DFT results

With DFT (LDA), we obtain for a sheet of C a work function of 4.49 eV.

With WC, we obtain for BaCaTi$_{2}$O$_{6}$ in #99 (remark: doubtful: it relaxed to a cell whose proportions differ from the given one's by over 8%) a m$_{h}$* (harmonic average over directions) of 1.401 m₀.

Calculations on Sr$_{3}$Ru$_{2}$SnO$_{9}$ in #123 (-1% isotropic strain within the (110) plane) with DFT-PBE (remark: doubtful) yield a DOS within ~0.4 eV of E$_{F}$ of 0.310 states/eV per atom.

Calculations on Sn3Sb4 in P63/m with DFT (LDA) yield a formation enthalpy of 0.24 eV per atom.